indium gallium oxide (amorphous, 3 In per 1 Ga), In atom (bonded to 5 O; 2.88 Å from the defect) at interstitial H (charge +1; as a hydroxyl; nearest metals In at 2.5 Å, In at 2.7 Å, In at 2.9 Å, In at 3.0 Å and In at 3.1 Å) | HSE06 on r2SCAN geometries (remark: such values missed their lab check, which had only other elements; a learned potential made the glass) | ¹¹⁵In quadrupolar coupling constant C_Q 153 MHz